Crystal; Space group; System; Functional; Result
LiBa4MnW2O12; P3m1; -; r2SCAN+U; "density 7.06 g/cm³; ΔE vs. competing phases 12 meV/atom"
PmP2O6Br; P-1; -; r2SCAN+rVV10; "density 3.93 g/cm³; ΔE vs. competing phases 23 meV/atom"
LaZnSiSb; P4/nmm; -; r2SCAN+rVV10; "density 6.34 g/cm³; ΔE vs. competing phases 104 meV/atom; cohesive energy E_c 4.05 eV per atom; N(E_F) 0.26 per eV per atom"
RuPd3P5; C2/c; no spin; r2SCAN+rVV10; "density 6.73 g/cm³; cohesive energy E_c 4.61 eV per atom; N(E_F) 0.283 per eV per atom"
tantalum boride Ta7B2; P2/m; -; r2SCAN; "density 15.56 g/cm³; ΔE vs. competing phases 100 meV/atom; cohesive energy E_c 7.88 eV per atom; N(E_F) 0.71 per eV per atom"
Mn13O16(PO4)2; I4122; -; r2SCAN+U; "density 4.62 g/cm³; ΔE vs. competing phases 16 meV/atom"
indium vanadium iodide InVI3; Pnma; -; r2SCAN+U+rVV10; "density 5.37 g/cm³; ΔE vs. competing phases 82 meV/atom"
scandium indium telluride Sc2InTe5; C2/m; no spin; r2SCAN+rVV10; "density 5.71 g/cm³; cohesive energy E_c 3.93 eV per atom"
Ge3Sb4; P-3m1; -; r2SCAN+rVV10; "density 6.08 g/cm³; ΔE vs. competing phases 33 meV/atom; cohesive energy E_c 3.30 eV per atom; N(E_F) 0.14 per eV per atom"
mercury palladium telluride HgPd3Te4; C2/m; -; r2SCAN+rVV10; "density 8.43 g/cm³; ΔE vs. competing phases 88 meV/atom; cohesive energy E_c 3.27 eV per atom; N(E_F) 0.57 per eV per atom"
TlRuO4; P21/c; -; r2SCAN; "density 8.41 g/cm³; ΔE vs. competing phases 14 meV/atom; cohesive energy E_c 4.23 eV per atom"
GaSiSb; Imm2; -; r2SCAN+rVV10; "density 4.79 g/cm³; ΔE vs. competing phases 88 meV/atom; cohesive energy E_c 3.60 eV per atom"